Simulation summary

According to r2SCAN meta-GGA, substitutional Mn on the C site in 3C-carborundum in F4̄3m, No. 216 has a nearest-neighbour Mn–C distance, charge state +2 of 2.07 angstrom, an off-center displacement of Mn (charge state +2) of 1.48 angstrom, a nearest-neighbour Mn–Si distance, charge state +1 of 2.13 angstrom, an off-center displacement of Mn (charge state +1) of 1.08 angstrom, a nearest-neighbour Mn–Si distance, charge state 0 of 2.10 angstrom and an off-center displacement of Mn (charge state 0) of 1.15 angstrom.